Calculated properties

AsAu2GaSe4 (I-4) | PBE0-1/3 | theoretical band gap 1.98 eV
Ga5N3O3 (Pmm2), lattice fixed to that of Al5N3O3 | LAK | theoretical band gap 2.68 eV
Al3MgRh4 (Cmmm) | vdW-DF2 | theoretical band gap 0.00 eV
BiCu4In3 (C2/c) | HSE12 | theoretical band gap 0.00 eV
HfO6SnZr (P3m1) | r²SCAN | theoretical band gap 3.33 eV
AlGa2N2P (P6_3mc), -4.5% strain applied along the [1-100] axis | HSE | theoretical band gap 0.00 eV
Al2Co3Nb (P4/mmm) | PBEsol+DMFT | theoretical band gap 0.00 eV
hcp Li (P63/mmc) | HSE12s | theoretical band gap 0.00 eV [lab value: Li (bcc, Im-3m): band gap = 0 eV (a metal, no gap)]
Heusler AlCu2Ti, ε_biax = -2.4% in the (111) plane | HSE | theoretical band gap 0.00 eV
Nb2MoCrN4 (P-6m2) | r²SCAN | theoretical band gap 0.00 eV
Mo3Nb2Ta (P2/m) | GGA-PBEsol | theoretical band gap 0.00 eV
GeSiO4 (Cmmm), on the lattice of SnSiO4 | HSE | theoretical band gap 3.21 eV
LaSe4V (I4_1/a) | HSE | theoretical band gap 1.18 eV
AgCoLa2 (R3m) | MVS | theoretical band gap 0.00 eV
C2N2Se2Sn (P-1) | evGW0@r2SCAN | theoretical band gap 3.62 eV
Ta2W3 (I4/mmm) | r2SCAN+SOC | theoretical band gap 0.00 eV
GeRh8 (I4/mmm) | optB88-vdW | theoretical band gap 0.00 eV
Pd2SbSc (Fm-3m) | sX-LDA | theoretical band gap 0.00 eV
GdCo2Ge2 (I4/mmm), +1.5% shear strain between [001] and [100] | PBEsol+SOC | theoretical band gap 0.00 eV
HfZrMo4O16 (C2/m) | r²SCAN | theoretical band gap 3.23 eV
Sc3Pt2In (P4/mmm) | HSE | theoretical band gap 0.00 eV
Ca2FeP2Ru3Si2 (Ima2) | mBEEF | theoretical band gap 0.00 eV
As4Mg2SiSn (I-4), ε_biax = +1% in the (100) plane | DFT-LDA | theoretical band gap 1.03 eV
Li2AgTaSe2S2 (Fmm2) | GW (G0W0 from HSE06) | theoretical band gap 2.87 eV